Simulation summary

C4H12AgN2O6 [C2/c, No. 15] / rVV10 / mean density of states in a window of roughly ±0.4 eV centred on E_F 0.109 states/eV per atom